{"formula": "alpha-cristobalite SiO2 (101) surface carrying 4.9 × 10¹⁴ single silanols/cm²", "case": "loss peak (mostly the O-H stretch of hydrogen-bonded OH bonded to Si) in the infrared difference spectrum (after less before, reacting groups only, field normal to the surface, 20 cm-1 line width) of the step O-MoCl3(OH)* + H2O → O-MoCl2(OH)2* + HCl (earlier: MoCl5 binds at O-H and loses Cl as HCl, then H2O replaces the grafted group's Cl with OH, releasing HCl), in-plane cell area of 1.6 nm²", "xc": "r2SCAN+rVV10", "remark": "not checked against measurements; the product may have lower forms", "infrared (IR) absorption intensity lost per simulation cell, as for one line of the same height [km/mol]": 120}
{"formula": "amorphous HfO2 with 6.7 OH per nm²", "case": "loss peak (mostly the O-H stretch of hydrogen-bonded OH bonded to Hf) in the infrared difference spectrum (after less before, reacting groups only, field normal to the surface, 20 cm-1 line width) of the step O-H* + HfCl4 → O-HfCl3* + HCl, 1.2 nm² cell", "xc": "r2SCAN+rVV10", "remark": "not checked against measurements; one small patch, and a learned potential made the glass; the product may have lower forms", "infrared (IR) absorption intensity lost per simulation cell, as for one line of the same height [km/mol]": 35}